crystal, space group, system, method, remark, calculated band gap [eV]
Pb2HgO2Cl2, C2/m, "sheet, 1 layer", GAM, -, 3.06
WCoGe, P-62m, -, r²SCAN+rVV10, -, 0.00
tetragonal VCr2Mn intermetallic, "I4/mmm, no. 139", "(100) facet, film thickness 4.0 Å", HSE06, -, 0.00
monoclinic Ag4ZnIn2 intermetallic, "C2/m, no. 12", -, SG4, -, 0.00
rhombohedral Y2AlIr3 intermetallic, "R-3m, no. 166", -, revTPSS, -, 0.00
orthorhombic Ru3Ga2Al intermetallic, "Cmmm, no. 65", -, LDA, -, 0.00
hexagonal CoO (cobalt(II) oxide), "P63mc, no. 186", "(10-10) facet, film thickness 11.7 Å", r2SCAN, not the ground state, 0.00
monoclinic CdSn5Se6 (cadmium tin selenide), "C2/m, no. 12", "(010) facet, film thickness 12.5 Å", PBEsol, -, 0.54
trigonal W2RuNi2Si4 (tungsten ruthenium nickel silicide), "P3m1, no. 156", -, WC, -, 0.00
Ga5N2P3, Imm2, -, HSEsol, -, 0.78
orthorhombic CaPbSn2S4 (calcium lead tin sulfide), "Imma, no. 74", -, HSE06, -, 0.47
monoclinic KMnF4 (potassium tetrafluoromanganate(III)), "P21/c, no. 14", "(010) facet, film thickness 3.8 Å", HSE06, -, 4.69
Heusler TiPd2Al(110) slab, "Fm-3m, no. 225", film thickness 10.9 Å, HISS, -, 0.00
trigonal Mg2CdZnSe4 (magnesium cadmium zinc selenide), "P3m1, no. 156", -, mBEEF, -, 2.03
tetragonal Rb3O4F(100) slab, "I4/mmm, no. 139", film thickness 10.1 Å, LDA, -, 0.00
Ca4O3F2, C2/m, "(110) surface, 12.6 Å film", HSE06, -, 3.40
orthorhombic CrGa2Sb2 (chromium gallium antimonide), "Ibam, no. 72", "(010) facet, film thickness 17.5 Å", TASK, -, 0.00
tetragonal Pd3Cu2 intermetallic, "P4/mmm, no. 123", "(101) facet, film thickness 10.8 Å", SG4, -, 0.00
hexagonal Ti4AlGeN2(11-20) slab, "P-6m2, no. 187", film thickness 4.5 Å, r2SCAN, -, 0.00
monoclinic TaV5C4 (tantalum vanadium carbide), "C2/m, no. 12", "(100) facet, film thickness 12.3 Å", HSE06, -, 0.00
rhombohedral Pd3AuSn6 intermetallic, "R-3m, no. 166", -, HSE06, -, 0.00
tetragonal Nb5Se2 (niobium selenide), "I4/mmm, no. 139", "2D sheet, layer number N = 1", HSE06+D3(BJ), -, 0.00
tetragonal Ba2Ag intermetallic, "I4/mmm, no. 139", -, HSE06, -, 0.00
Pb2CdSe2Te, Immm, "(010) surface, 6.1 Å film", PBEsol, -, 0.50
Ti6Si2C, P-62m, -, HSE06, -, 0.00
orthorhombic SrCa2In2Ge (strontium calcium indium germanide), "Cmcm, no. 63", "(010) facet, film thickness 11.7 Å", HISS, -, 0.00
orthorhombic Al2SSe2(010) slab, "Imm2, no. 44", film thickness 11.3 Å, HSE06, -, 3.41
orthorhombic HfSnS4 (hafnium tin sulfide), "Pmc21, no. 26", "2D sheet, 3-layer slab", HSE06+D3, -, 1.23
rhombohedral CoPtCu12 intermetallic, "R-3, no. 148", -, PBEsol+DMFT, not the ground state, 0.00
tetragonal Ni8Sb (nickel antimonide), "I4/mmm, no. 139", -, MVS, -, 0.00
hexagonal VSn intermetallic, "P6/mmm, no. 191", "(10-11) facet, film thickness 7.6 Å", HSE06, -, 0.00
Ge3N4, -, "(0001) film, about 8 Å thick, with P for the outermost N", PBEsol, -, 1.00